Simulation summary

At the scalar-relativistic Hartree-Fock level, a pair of neutral Ag and Lu atoms in vacuum (lowest state found, impact parameter b = 0, vs. E_cm) (remark: not checked against measurements) shows an internuclear separation at closest approach for E = 1000 eV of 0.719 Å and an internuclear separation at closest approach for E = 3000 eV of 0.530 Å.
According to scalar-relativistic LDA, a pair of neutral Li and C atoms in vacuum (lowest state found, impact parameter b = 0, vs. E_cm) (remark: not checked against measurements) has an internuclear separation at closest approach for E = 1000 eV of 0.1347 Å and an internuclear separation at closest approach for E = 3000 eV of 0.0615 Å.
At the scalar-relativistic MP2 level, a pair of neutral I and Pt atoms in vacuum (lowest state found, impact parameter b = 0, vs. E_cm) (remark: not checked against measurements; lacks spin-orbit coupling, which matters here) shows an internuclear separation at closest approach for E = 1 eV of 1.923 Å, an internuclear separation at closest approach for E = 3 eV of 1.856 Å, an internuclear separation at closest approach for E = 10 eV of 1.712 Å, an internuclear separation at closest approach for E = 30 eV of 1.522 Å and an internuclear separation at closest approach for E = 100 eV of 1.271 Å.
At the scalar-relativistic CCSD(T) level, a pair of neutral Ar and Mn atoms in vacuum (lowest state found, impact parameter b = 0, vs. E_cm) (remark: not checked against measurements) shows an internuclear separation at closest approach for E = 1 eV of 2.342 Å, an internuclear separation at closest approach for E = 3 eV of 1.921 Å, an internuclear separation at closest approach for E = 10 eV of 1.554 Å, an internuclear separation at closest approach for E = 30 eV of 1.241 Å, an internuclear separation at closest approach for E = 100 eV of 0.924 Å and an internuclear separation at closest approach for E = 300 eV of 0.701 Å.
According to scalar-relativistic LDA, a pair of neutral Na and Fe atoms in vacuum (lowest state found, impact parameter b = 0, vs. E_cm) (remark: not checked against measurements) has an internuclear separation at closest approach for E = 1000 eV of 0.4144 Å and an internuclear separation at closest approach for E = 3000 eV of 0.2692 Å.
At the scalar-relativistic LDA level, an isolated pair of neutral Y and Ru atoms (lowest electronic state found, head-on collision, by centre-of-mass energy) (remark: not checked against measurements) shows an internuclear separation at closest approach for E = 1000 eV of 0.664 Å and an internuclear separation at closest approach for E = 3000 eV of 0.4718 Å.
According to scalar-relativistic CCSD(T), a pair of neutral Ti and Ta atoms in vacuum (lowest state found, impact parameter b = 0, vs. E_cm) (remark: not checked against measurements; lacks spin-orbit coupling, which matters here; less sure, as one determinant describes the pair poorly) has an internuclear separation at closest approach for E = 1 eV of 1.677 Å and an internuclear separation at closest approach for E = 3 eV of 1.604 Å.
At the scalar-relativistic ωB97M-V level, an isolated pair of neutral Rh and Bi atoms (lowest electronic state found, head-on collision, by centre-of-mass energy) (remark: not checked against measurements; lacks spin-orbit coupling, which matters here) shows an internuclear separation at closest approach for E = 1 eV of 2.006 Å, an internuclear separation at closest approach for E = 3 eV of 1.911 Å, an internuclear separation at closest approach for E = 10 eV of 1.745 Å, an internuclear separation at closest approach for E = 30 eV of 1.539 Å and an internuclear separation at closest approach for E = 100 eV of 1.270 Å.
According to scalar-relativistic MP2, a pair of neutral Pd and W atoms in vacuum (lowest state found, impact parameter b = 0, vs. E_cm) (remark: not checked against measurements) has an internuclear separation at closest approach for E = 300 eV of 0.951 Å, an internuclear separation at closest approach for E = 1000 eV of 0.724 Å and an internuclear separation at closest approach for E = 3000 eV of 0.534 Å.
According to scalar-relativistic MP2, a pair of neutral Cr and Sr atoms in vacuum (lowest state found, impact parameter b = 0, vs. E_cm) (remark: not checked against measurements) has an internuclear separation at closest approach for E = 1 eV of 2.394 Å, an internuclear separation at closest approach for E = 3 eV of 2.060 Å, an internuclear separation at closest approach for E = 100 eV of 1.036 Å, an internuclear separation at closest approach for E = 300 eV of 0.806 Å, an internuclear separation at closest approach for E = 1000 eV of 0.574 Å and an internuclear separation at closest approach for E = 3000 eV of 0.3959 Å.
According to scalar-relativistic PBE0, a pair of neutral C and Xe atoms in vacuum (lowest state found, impact parameter b = 0, vs. E_cm) (remark: not checked against measurements) has an internuclear separation at closest approach for E = 1 eV of 1.872 Å, an internuclear separation at closest approach for E = 3 eV of 1.683 Å, an internuclear separation at closest approach for E = 10 eV of 1.438 Å, an internuclear separation at closest approach for E = 30 eV of 1.199 Å, an internuclear separation at closest approach for E = 100 eV of 0.919 Å and an internuclear separation at closest approach for E = 300 eV of 0.662 Å.
According to scalar-relativistic ωB97M-V, an isolated pair of neutral O and Ga atoms (lowest electronic state found, head-on collision, by centre-of-mass energy) (remark: not checked against measurements) has an internuclear separation at closest approach for E = 1000 eV of 0.3938 Å and an internuclear separation at closest approach for E = 3000 eV of 0.2505 Å.
According to scalar-relativistic Hartree-Fock, an isolated pair of neutral Xe and Ba atoms (lowest electronic state found, head-on collision, by centre-of-mass energy) (remark: not checked against measurements) has an internuclear separation at closest approach for E = 1000 eV of 0.760 Å and an internuclear separation at closest approach for E = 3000 eV of 0.541 Å.
According to scalar-relativistic r2SCAN, an isolated pair of neutral Tc and Sn atoms (lowest electronic state found, head-on collision, by centre-of-mass energy) (remark: not checked against measurements; r2SCAN's free Tc atom has a configuration that isn't the lowest in CCSD(T)) has an internuclear separation at closest approach for E = 1 eV of 1.966 Å, an internuclear separation at closest approach for E = 3 eV of 1.889 Å, an internuclear separation at closest approach for E = 10 eV of 1.721 Å, an internuclear separation at closest approach for E = 30 eV of 1.497 Å and an internuclear separation at closest approach for E = 100 eV of 1.209 Å.
According to scalar-relativistic LDA, a pair of neutral Zr and Tl atoms in vacuum (lowest state found, impact parameter b = 0, vs. E_cm) (remark: not checked against measurements) has an internuclear separation at closest approach for E = 300 eV of 0.981 Å, an internuclear separation at closest approach for E = 1000 eV of 0.735 Å and an internuclear separation at closest approach for E = 3000 eV of 0.535 Å.
At the scalar-relativistic ωB97M-V level, a pair of neutral Be and Zr atoms in vacuum (lowest state found, impact parameter b = 0, vs. E_cm) (remark: not checked against measurements) shows an internuclear separation at closest approach for E = 1000 eV of 0.3494 Å and an internuclear separation at closest approach for E = 3000 eV of 0.206 Å.
According to scalar-relativistic ωB97M-V, a pair of neutral Mn and W atoms in vacuum (lowest state found, impact parameter b = 0, vs. E_cm) (remark: not checked against measurements) has an internuclear separation at closest approach for E = 300 eV of 0.838 Å, an internuclear separation at closest approach for E = 1000 eV of 0.634 Å and an internuclear separation at closest approach for E = 3000 eV of 0.4586 Å.
At the scalar-relativistic r2SCAN level, an isolated pair of neutral He and Co atoms (lowest electronic state found, head-on collision, by centre-of-mass energy) (remark: not checked against measurements) shows an internuclear separation at closest approach for E = 300 eV of 0.3623 Å, an internuclear separation at closest approach for E = 1000 eV of 0.2203 Å and an internuclear separation at closest approach for E = 3000 eV of 0.1198 Å.
According to scalar-relativistic r2SCAN, a pair of neutral Sc and Se atoms in vacuum (lowest state found, impact parameter b = 0, vs. E_cm) (remark: not checked against measurements) has an internuclear separation at closest approach for E = 1000 eV of 0.538 Å and an internuclear separation at closest approach for E = 3000 eV of 0.3725 Å.
At the scalar-relativistic PBE0 level, an isolated pair of neutral Ne and Ca atoms (lowest electronic state found, head-on collision, by centre-of-mass energy) (remark: not checked against measurements) shows an internuclear separation at closest approach for E = 1 eV of 1.986 Å, an internuclear separation at closest approach for E = 3 eV of 1.694 Å, an internuclear separation at closest approach for E = 10 eV of 1.408 Å, an internuclear separation at closest approach for E = 30 eV of 1.134 Å, an internuclear separation at closest approach for E = 100 eV of 0.815 Å and an internuclear separation at closest approach for E = 300 eV of 0.593 Å.
At the scalar-relativistic Hartree-Fock level, a pair of neutral Mg and Zn atoms in vacuum (lowest state found, impact parameter b = 0, vs. E_cm) (remark: not checked against measurements) shows an internuclear separation at closest approach for E = 1000 eV of 0.4462 Å and an internuclear separation at closest approach for E = 3000 eV of 0.2946 Å.
At the scalar-relativistic PBE0 level, an isolated pair of neutral Cd and Ta atoms (lowest electronic state found, head-on collision, by centre-of-mass energy) (remark: not checked against measurements; lacks spin-orbit coupling, which matters here) shows an internuclear separation at closest approach for E = 1 eV of 2.298 Å, an internuclear separation at closest approach for E = 3 eV of 2.081 Å, an internuclear separation at closest approach for E = 10 eV of 1.791 Å, an internuclear separation at closest approach for E = 30 eV of 1.510 Å and an internuclear separation at closest approach for E = 100 eV of 1.214 Å.
At the scalar-relativistic r2SCAN level, a pair of neutral Ti and Co atoms in vacuum (lowest state found, impact parameter b = 0, vs. E_cm) (remark: not checked against measurements) shows an internuclear separation at closest approach for E = 300 eV of 0.691 Å, an internuclear separation at closest approach for E = 1000 eV of 0.509 Å and an internuclear separation at closest approach for E = 3000 eV of 0.3448 Å.
According to scalar-relativistic CCSD(T), a pair of neutral Na and Ni atoms in vacuum (lowest state found, impact parameter b = 0, vs. E_cm) (remark: not checked against measurements; less sure, as one determinant describes the pair poorly) has an internuclear separation at closest approach for E = 30 eV of 1.090 Å.
According to scalar-relativistic r2SCAN, a pair of neutral Mn and Cd atoms in vacuum (lowest state found, impact parameter b = 0, vs. E_cm) (remark: not checked against measurements) has an internuclear separation at closest approach for E = 1 eV of 2.256 Å, an internuclear separation at closest approach for E = 3 eV of 1.974 Å, an internuclear separation at closest approach for E = 10 eV of 1.671 Å, an internuclear separation at closest approach for E = 30 eV of 1.393 Å, an internuclear separation at closest approach for E = 100 eV of 1.086 Å and an internuclear separation at closest approach for E = 300 eV of 0.830 Å.
At the scalar-relativistic ωB97M-V level, a pair of neutral Cr and Os atoms in vacuum (lowest state found, impact parameter b = 0, vs. E_cm) (remark: not checked against measurements; lacks spin-orbit coupling, which matters here) shows an internuclear separation at closest approach for E = 1 eV of 1.702 Å, an internuclear separation at closest approach for E = 3 eV of 1.585 Å, an internuclear separation at closest approach for E = 10 eV of 1.437 Å, an internuclear separation at closest approach for E = 30 eV of 1.264 Å and an internuclear separation at closest approach for E = 100 eV of 1.048 Å.
At the scalar-relativistic r2SCAN level, an isolated pair of neutral W and Re atoms (lowest electronic state found, head-on collision, by centre-of-mass energy) (remark: not checked against measurements) shows an internuclear separation at closest approach for E = 300 eV of 0.979 Å, an internuclear separation at closest approach for E = 1000 eV of 0.758 Å and an internuclear separation at closest approach for E = 3000 eV of 0.578 Å.
According to scalar-relativistic r2SCAN, a pair of neutral He and Y atoms in vacuum (lowest state found, impact parameter b = 0, vs. E_cm) (remark: not checked against measurements) has an internuclear separation at closest approach for E = 1000 eV of 0.2525 Å and an internuclear separation at closest approach for E = 3000 eV of 0.143 Å.
At the scalar-relativistic Hartree-Fock level, a pair of neutral Be and Te atoms in vacuum (lowest state found, impact parameter b = 0, vs. E_cm) (remark: not checked against measurements) shows an internuclear separation at closest approach for E = 1000 eV of 0.3753 Å and an internuclear separation at closest approach for E = 3000 eV of 0.2336 Å.
At the scalar-relativistic Hartree-Fock level, an isolated pair of neutral Be and V atoms (lowest electronic state found, head-on collision, by centre-of-mass energy) (remark: not checked against measurements) shows an internuclear separation at closest approach for E = 3000 eV of 0.166 Å.
At the scalar-relativistic LDA level, an isolated neutral Mo–Mo atom pair (lowest state found, impact parameter b = 0, vs. E_cm) (remark: not checked against measurements) shows an internuclear separation at closest approach for E = 1 eV of 1.545 Å, an internuclear separation at closest approach for E = 3 eV of 1.513 Å, an internuclear separation at closest approach for E = 10 eV of 1.431 Å, an internuclear separation at closest approach for E = 30 eV of 1.299 Å, an internuclear separation at closest approach for E = 100 eV of 1.100 Å and an internuclear separation at closest approach for E = 300 eV of 0.899 Å.
According to scalar-relativistic Hartree-Fock, a pair of neutral P and Ge atoms in vacuum (lowest state found, impact parameter b = 0, vs. E_cm) (remark: not checked against measurements) has an internuclear separation at closest approach for E = 1000 eV of 0.4924 Å and an internuclear separation at closest approach for E = 3000 eV of 0.3255 Å.